DFT results

[DFT-r2SCAN] Sc7Zr11HgB34Bi (space group P3m1): formation energy = -0.96 eV/atom
[DFT-r2SCAN] PtHo2 (space group Pnma): formation energy = -1.07 eV/atom
[DFT-r2SCAN] MoW2N3 (space group P4mm): formation energy = -0.47 eV/atom
[DFT-r2SCAN] Gd8RhTa7O30(O2) (space group C2): formation energy = -3.26 eV/atom
[DFT-r2SCAN] Cu2SrSi (space group P6_3/mmc): formation energy = -0.32 eV/atom
[r2SCAN+rVV10] C6H12P6O2N8Cl6 (space group P-1): formation energy = -0.50 eV/atom
[DFT-r2SCAN] TaMgTl3K8O3F12 (space group I4mm): formation energy = -2.78 eV/atom
[DFT-r2SCAN] Cd4La2Na2As2Se3S2 (space group R3m): formation energy = -1.22 eV/atom
[r2SCAN+rVV10] SbB3N3Br3 (space group Pmn21): formation energy = -1.09 eV/atom
[r2SCAN+rVV10] Bi2MnTeO14Se2 (space group P-31c): formation energy = -1.14 eV/atom
[r2SCAN+rVV10] BeP2 (space group I4_1/amd): formation energy = -0.34 eV/atom
[DFT-r2SCAN] Cu8NiCo3 (space group P3m1): formation energy = 0.06 eV/atom
[r2SCAN+U] VCrTeO6 (space group P4_2nm): formation energy = -1.97 eV/atom
[DFT-r2SCAN] Sr3SiO5 (space group P4/ncc): formation energy = -3.22 eV/atom
[r2SCAN+rVV10] Cd4TeS7 (space group R3): formation energy = -0.45 eV/atom
[DFT-r2SCAN] LaCoBe (space group P4/nmm): formation energy = 0.06 eV/atom
[HSE06+D3] SnMg2GeAs4 (space group I-42m): formation energy = -0.29 eV/atom
[HSEsol] Cs2NaRhCl4 (space group P4/mmm): formation energy = -1.53 eV/atom
[DFT-r2SCAN] Mo3Sc2O12 (space group C2/c): formation energy = -2.61 eV/atom
[BEEF-vdW] Sc2NiGe6 (space group C2/m): formation energy = -0.41 eV/atom
[r2SCAN0] LiSr15O32 (space group Cm): formation energy = -1.97 eV/atom
[DFT-r2SCAN] TiBeSi (space group Pnma): formation energy = -0.59 eV/atom
[DFT-r2SCAN] Hf3ScC4 (space group C2/m): formation energy = -0.92 eV/atom
[DFT-r2SCAN] ScHfRe3Al (space group P63mc): formation energy = -0.50 eV/atom